Simulation summary

Task: estimate the r²SCAN+rVV10 result for a B2 PrMg(111)/indium monoselenide (0001) [P6_3/mmc] stack (remark: this method failed a lab check: work of separation).
Answer: work of separation 1.52 J/m²

Task: estimate the r²SCAN+rVV10 result for a bcc tantalum(110)/titanium dioxide (101) [I4_1/amd] stack (remark: this method failed a lab check: work of separation).
Answer: work of separation 2.29 J/m²

Q: What does r²SCAN+rVV10 give for the interface between tin(100) and zircon-structured yttrium orthovanadate (100) (remark: this method failed a lab check: a work of adhesion's change between two substrates)?
A: The work of separation is 0.48 J/m², the work of adhesion (at most twice the metal's surface energy) is 0.48 J/m² and the contact angle is 101 degrees.

Task: estimate the r²SCAN+rVV10 result for a tetragonal yttrium tetraboride (100)/hexagonal CaAgAs(0001) stack (remark: this method failed a lab check: work of separation).
Answer: work of separation 1.70 J/m²

Q: What does r²SCAN+rVV10 give for a scheelite-type zirconium germanate (001)/ferroelectric orthorhombic zirconia(100) stack?
A: The work of separation is 3.26 J/m², the shortest distance across is 2.12 Å and the interface dipole is -0.10 eV.

Task: estimate the r²SCAN+rVV10 result for Fd-3m ZnGa2O4(110) on F-43m CdS(110).
Answer: work of separation 1.10 J/m², shortest distance across 2.26 Å and interface dipole 0.54 eV

Task: estimate the r²SCAN+rVV10 result for a hexagonal Mo2GaC(10-10)/orthorhombic yttrium fluoride (010) stack (remark: this method failed a lab check: work of separation).
Answer: work of separation 0.51 J/m²

Task: estimate the r²SCAN+rVV10 result for R-3m Y2C(0001) on Pm-3m LuMg(110).
Answer: work of separation 1.91 J/m², shortest distance across 3.18 Å and contact potential 0.06 eV

Task: estimate the r²SCAN+rVV10 result for a fcc platinum(111)/trigonal Mg4Ta2O9(0001) stack (remark: this method failed a lab check: work of separation).
Answer: work of separation 0.92 J/m²

Q: What does r²SCAN+rVV10 give for a cubic cobalt monosilicide (100)/tetragonal silver hexafluorotantalate (001) stack (remark: this method failed a lab check: work of separation)?
A: The work of separation is 0.87 J/m².

Q: What does r²SCAN+rVV10 give for a D022 NbGa3(101)/rhombohedral RbSmS2(0001) stack (remark: this method failed a lab check: work of separation)?
A: The work of separation is 0.27 J/m².

Task: estimate the r²SCAN+rVV10 result for a tetragonal Hf2Ge(211)/cubic calcium oxide (100) stack (remark: this method failed a lab check: work of separation).
Answer: work of separation 1.02 J/m²

Q: What does r²SCAN+rVV10 give for the interface between aluminum(111) and Ti-terminated Mn5Si3-structured pentatitanium trisilicide (0001) (remark: this method failed its lab check)?
A: The work of separation is 2.86 J/m², the work of adhesion (at most twice the metal's surface energy) is 2.06 J/m² and the contact angle is 0 degrees.

Task: estimate the r²SCAN+rVV10 result for Fm-3m CoSi2(111) on I-42d CuAlSe2(101) (remark: this method failed a lab check: work of separation).
Answer: work of separation 1.22 J/m²

Task: estimate the r²SCAN+rVV10 result for a L21 Co2FeAl(111)/tetragonal hafnium oxide (101) stack (remark: this method failed a lab check: work of separation).
Answer: work of separation 1.66 J/m²

Q: What does r²SCAN+rVV10 give for a monoclinic zinc metavanadate (001)/orthorhombic aluminum titanate (010) stack?
A: The work of separation is 1.24 J/m², the shortest distance across is 1.88 Å and the interface dipole is 0.24 eV.

Q: What does r²SCAN+rVV10 give for a cubic cadmium telluride (110)/orthorhombic phosphorus(010) stack?
A: The work of separation is 0.23 J/m², the shortest distance across is 3.61 Å and the interface dipole is -0.18 eV.

Q: What does r²SCAN+rVV10 give for an AlB2-type ThNi2(0001)/cubic titanium nitride (100) stack?
A: The work of separation is 2.50 J/m², the shortest distance across is 1.86 Å and the contact potential is 0.94 eV.

Q: What does r²SCAN+rVV10 give for a tetragonal InGaP2(100) [zincblende (110)]/tetragonal zinc tin arsenide (110) stack?
A: The work of separation is 1.71 J/m², the shortest distance across is 2.35 Å and the interface dipole is 0.20 eV.

Task: estimate the r²SCAN+rVV10 result for P6222 NbGe2(0001) on Fm-3m Pd(111).
Answer: work of separation 4.36 J/m², shortest distance across 2.53 Å and contact potential -1.17 eV

Task: estimate the r²SCAN+rVV10 result for the interface between thallium(0001) and fluorite-structured nickel disilicide (111).
Answer: work of separation 1.26 J/m², work of adhesion (at most twice the metal's surface energy) 0.94 J/m², contact angle 0 degrees and spacing 2.48 Å

Q: What does r²SCAN+rVV10 give for P2/c ScTaO4(010) on R-3c Ga2O3(10-11)?
A: The work of separation is 1.63 J/m², the shortest distance across is 1.93 Å and the interface dipole is -0.86 eV.

Q: What does r²SCAN+rVV10 give for a cubic iron monosilicide (110)/chalcopyrite copper aluminum ditelluride (110) stack?
A: The work of separation is 1.77 J/m², the shortest distance across is 2.39 Å and the interface dipole is 0.89 eV.

Task: estimate the r²SCAN+rVV10 result for the interface between tungsten(110) and alumina(100) (β-gallia type) (remark: this method failed a lab check: a work of adhesion's change between two substrates).
Answer: work of separation 0.90 J/m², work of adhesion (at most twice the metal's surface energy) 0.90 J/m² and contact angle 140 degrees

Task: estimate the r²SCAN+rVV10 result for a tetragonal CoPt(001)/fcc gold(100) stack.
Answer: work of separation 3.54 J/m², shortest distance across 2.55 Å and contact potential -0.59 eV

Task: estimate the r²SCAN+rVV10 result for Ru(0001) on TaB(101) (CrB structure).
Answer: work of separation 4.70 J/m², work of adhesion (at most twice the metal's surface energy) 4.70 J/m², contact angle 63 degrees and spacing 1.76 Å

Task: estimate the r²SCAN+rVV10 result for an orthorhombic BaPd(010)/cubic zinc diselenide (100) stack (remark: this method failed a lab check: work of separation).
Answer: work of separation 3.00 J/m²

Task: estimate the r²SCAN+rVV10 result for a rutile iridium oxide (101)/hexagonal cadmium selenide (10-10) stack (remark: this method failed a lab check: work of separation).
Answer: work of separation 1.01 J/m²

Task: estimate the r²SCAN+rVV10 result for a MoSi2-type TaNi2(112)/β-BeO2H2(001) stack (remark: this method failed a lab check: work of separation).
Answer: work of separation 1.38 J/m²

Q: What does r²SCAN+rVV10 give for an α2-Ti3Al(0001)/hexagonal silicon nitride (10-10) stack (remark: this method failed a lab check: work of separation)?
A: The work of separation is 3.64 J/m².

Task: estimate the r²SCAN+rVV10 result for a rhombohedral Ca2PI(0001)/pyrochlore lanthanum zirconate (110) stack.
Answer: work of separation 0.15 J/m², shortest distance across 3.34 Å and interface dipole -0.24 eV

Task: estimate the r²SCAN+rVV10 result for a monoclinic Pd5B2(100)/tetragonal copper aluminum diselenide (103) stack (remark: this method failed a lab check: work of separation).
Answer: work of separation 1.72 J/m²